Formula & Case & Functional & Remark & Result \\
\hline
alpha-cristobalite SiO$_{2}$ (101) (fluorine coverage: 4.9 atoms/nm²) & recoil ejection of Si from the surface, PKA: Si with 4 Si–O bonds to the surface, depth from topmost atom: 2.44 Å, direction: outward normal, cell: 1.63 nm², temperature: 0 K & HSE06 on r2SCAN geometries & not checked against measurements & frozen-atom removal energy (to take neutral Si far away with every atom frozen) 21.54 eV \\
Br/Si(100) at a coverage of 8.5 nm⁻² (substrate initially bare with p(2×2) buckled dimers) & recoil ejection of Br from the surface, outward normal impulse on an outermost bromine atom bound to 1 surface silicon atom, 1.18 nm² simulation cell at 0 K & r2SCAN+rVV10 on r2SCAN geometries & the same calculation in r2SCAN missed its lab check on differences between elements' cohesive energies & frozen-atom removal energy (to take neutral Br far away with every atom frozen) 3.69 eV \\
H-modified Cu(111) (6.1 H nm⁻² added to the bare surface) & recoil ejection of CuH from the surface, CuH with its shared ligands kicked outward normal to the surface, its Cu bonded to 9 surface Cu and 1 surface H atoms, its H atoms making 2 bonds to surface Cu, Cu 0.94 Å under the uppermost atom, 0.66 nm², 0 K & RPBE on r2SCAN geometries & the same calculation in r2SCAN missed its lab check on differences between elements' cohesive energies & frozen-atom removal energy (to take neutral CuH far away with every atom frozen) 3.58 eV \\
non-crystalline Al$_{2}$O$_{3}$ with OH, rearranged, then with added HF at an areal density of 0.9 nm⁻² & recoil ejection of AlF(OH) from the surface, entire AlF(OH) fragment knocked perpendicularly away from the surface, initially held by 2 Al–O bonds with its Al atom 2.05 Å lower than the highest atom, lateral cell area 1.11 nm², 0 K & r2SCAN meta-GGA & not checked against measurements; a learned potential made the glass & frozen-atom removal energy (to take neutral AlF(OH) far away with every atom frozen) 8.55 eV \\
Cl-modified Al(111) (7.3 Cl nm⁻² added to the bare surface) & recoil ejection of AlCl from the surface, kick along the outward normal to the group fragment of 1 Al and 1 Cl as a whole with ligands that it shared with its neighbours, which has 8 Al-Al and 1 Cl-Al bonds to the surface and whose Al lies 5.72 Å below the highest atom, 0.83 nm² cell at 0 K & r2SCAN+rVV10 on r2SCAN geometries & the same calculation in r2SCAN missed its lab check on differences between elements' cohesive energies & frozen-atom removal energy (to take neutral fragment of 1 Al and 1 Cl far away with every atom frozen) 2.95 eV \\
hydroxylated monoclinic HfO2(-111), with 2.3 terminal OH and 2.3 bridging OH per nm² & recoil ejection of O from the surface, kick along the outward normal to the O atom, which has 3 O-Hf bonds to the surface and lies 1.75 Å below the highest atom, 1.31 nm² cell at 0 K & RPBE on r2SCAN geometries & not checked against measurements & frozen-atom removal energy (to take neutral O far away with every atom frozen) 8.99 eV \\
N-modified Mo(110) (1.2 N nm⁻² added to the bare surface) & recoil ejection of MoN from the surface, kick along the outward normal to the group MoN as a whole with ligands that it shared with its neighbours, which has 10 Mo-Mo and 3 N-Mo bonds to the surface and whose Mo lies 1.10 Å below the highest atom, 0.84 nm² cell at 0 K & r2SCAN+rVV10 on r2SCAN geometries & the same calculation in r2SCAN missed its lab check on differences between elements' cohesive energies & frozen-atom removal energy (to take neutral MoN far away with every atom frozen) 12.91 eV \\
hydroxylated anatase TiO2(001), with 4.7 terminal OH per nm² & recoil ejection of H from the surface, outward normal impulse on an outermost hydrogen atom bound to 1 surface oxygen atom, 1.28 nm² simulation cell at 0 K & r2SCAN+rVV10 on r2SCAN geometries & not checked against measurements & frozen-atom removal energy (to take neutral H far away with every atom frozen) 5.34 eV \\